Task: estimate the DFT (r2SCAN) result for cubic ordered GaAs<sub>0.875</sub>P<sub>0.125</sub> [F-43m, no. 216].
Answer: mass-specific isochoric heat capacity at 298 K 0.331 kJ/(kg K)

Q: What does r2SCAN+U give for monoclinic Ba<sub>3</sub>Mo<sub>2</sub>O<sub>8</sub> [C2, no. 5] (remark: without LO-TO splitting)?
A: The highest Γ-point phonon frequency is 834 1/cm.